Calculated properties

La–vacancy complex in HfO2 with the vacancy on an adjacent fourfold site at Δμ(O) = −4.15 eV; VASP (PBEsol, Makov-Payne); thermodynamic trap depth for the first electron 1.51 eV; relaxation energy for the first trapped electron 0.984 eV